Calculated properties

crystal & space group & theory & remark & E$_{form}$ [eV per atom] \\
\hline
CrSBr & No. 59 & r2SCAN+rVV10 & doubtful: it includes the strain energy of another functional's geometry & -1.18 \\
MgLuYAl & No. 216 & PET-OMat-S (machine-learned potential) & - & -0.27 \\
Bi$_2$InSbTe$_6$ & No. 6 & PBE+D3(BJ) & - & -0.20 \\
Ta$_2$NbSi$_6$ & No. 21 & PBE & - & -0.50 \\